First-principles data

Compound  Space group  measured  Theory  Static permittivity
tetragonal CaO4W  #88  static permittivity = 10 (ceramic, microwave frequency)  r2SCANh  10
cubic BaO3Zr  #221  static permittivity = 43 (cubic perovskite)  HSEsol  51
3C-SiC  F-43m  static permittivity = 10 (3C)  revPBE+D3  10
cubic SZn  -  static permittivity = 8.6 (β, 300 K)  r2SCAN0  8
orthorhombic BrIn  #63  static permittivity = 34.7  r2SCAN+rVV10  46
rutile F2Zn  -  -  r2SCAN+D3  7
BaMnO3  P63mc  -  r2SCAN+D3, with HSE06's ε∞  35
rock-salt BaS  Fm-3m  static permittivity = 11.3  revPBE  16